r²SCAN predicts that interstitial O near the interface of HfO2/SiO2 on Si(001) (0.1 Å into the amorphous SiO2 from interface 2, the first interface of SiO2 with HfO2, bonded to 1 Hf + 1 O + 1 Si at charge 0, bonded to 1 Hf + 1 Si at charge -2) (remark: one site in one model; shallow levels aren't counted; the defect moves or rebonds away from this site; its depth differs with its charge) has a thermodynamically stable charge state across the entire band gap of Si of -2 e.
r²SCAN gives a Si dangling bond (backed by three O) with added O near the interface of nitrided SiO2 on Si(001) (within non-crystalline SiO$_2$, 5.9 Å from interface no. 1) (remark: one site in one model; shallow levels aren't counted; a lower structure may be missing; the passivant also bonds to other atoms) a thermodynamically stable charge state across the entire band gap of Si of -1 e.
r²SCAN predicts that a regular Si-Si bond with added S near the interface of Si4O5N2 on Si(001) (0.1 Å into the amorphous Si4O5N2 from interface 2) (remark: one site in one model; shallow levels aren't counted; the passivant doesn't stay bonded at the defect; includes a wider rearrangement of the stack) has a thermodynamically stable charge state across the entire band gap of Si of 0.00 e.